Computed values

Al4SrBaO8 (P-31m, No. 162)
functional: DFT (LDA)
heat of formation: -3.43 eV per atom

scheelite-type calcium molybdenum oxide (I4_1/a, No. 88), (110) biaxial strain, ε = +3%
functional: HSE06+BSE
binding energy E_bind of the lowest momentum-direct exciton: 1.411 eV
EX (lowest bright state): 3.767 eV
BSE refractive index at 589 nm: 2.085
experiment: unstrained CaMoO4 (powellite, tetragonal, I41/a): refractive index = 1.974 (at 589 nm)

caesium aluminate (I4_1/amd, No. 141)
functional: M06-SX
computed band-gap energy: 6.81 eV

ZnHg2MgSe4 (R3m, No. 160)
functional: DFT-HSE06
computed band-gap energy: 0.91 eV

Ag2Ga2GeO6 (C2/m)
functional: B3LYP
atomic volume: 13.1 Å³ per atom

CaSr3S3O (P4/mmm, No. 123)
functional: DFT-HSE06
atomic volume: 24.4 Å³ per atom

CaRb2Cl2I2 (I4/mmm, No. 139), P = 1.5 GPa
functional: DFT-r2SCAN
computed band-gap energy: 4.82 eV

Si3Ge2Sn (I-4m2, No. 119), P = 3 GPa
functional: PET-MAD-S 1.6 (machine-learned potential)
κl,avg (300 K): 25.34 W/(m·K)
κL (⊥ c, 300 K): 30.20 W/(m·K)
orientation-averaged phonon thermal conductivity at 300 K for isotopically pure material: 27.91 W/(m·K)